When Rh at the Cu(111)/bcc Ta(110) coincidence interface (one solute atom per 0.78 nm², with Ta strained 3.1% and -2.7% to fit a 14:10 surface-cell match at 10.2° rotation) is calculated with r2SCAN (remark: not checked against measurements; an idealized interface, with no sites tried inside the Ta; the conductor would break within itself first), the free-surface segregation energy of a solute from a substitutional site in bulk Cu to the Cu fracture surface (negative if bound) is 0.10 eV.

When In at the coherently matched interface of an h-BN bilayer with Cu(111) (1 solute per 0.66 nm², 1:1 surface unit cell match, twist angle 0°, BN strain 0.7% and 0.7%) is calculated with r2SCAN+rVV10 (remark: not checked against measurements; an idealized interface, with no sites tried inside the BN; includes a transfer of charge that parted faces wouldn't have), the solute free-surface segregation energy, BN fracture surface vs bulk Cu substitutional site (negative if favourable) is 1.86 eV.

When Si at the fcc Cu Σ9 (114)[1-10] symmetric tilt GB (Γ = 1/1.08 atoms/nm²) is calculated with r2SCAN (remark: not checked against measurements), the E_seg^FS (substitutional site in bulk Cu → most stable site on either fracture surface, negative = bound) is -0.35 eV.